Computed values

1. diamond cubic Si in Fd-3m, no. 227, substitutional C dopant paired with a N interstitial (C_Si–N_i), charge -1, Cs symmetry, local vibrational mode: the 5th highest of 5: r2SCAN meta-GGA ¹²C→¹³C isotope shift of the harmonic frequency for the defect's C atom -17.3 cm⁻¹